crystal; space group; case; theory; atomic volume [Å³/atom]
V2In; #139; -1% (001) biaxial strain; DFT-PBEsol; 15.4
ordered Hf0.25Zr0.75O2; #21; -; WC; 14.2
Ti4ZnAlN2; #187; -; TM; 13.0
Y2SbO2; #139; -; MS1; 19.7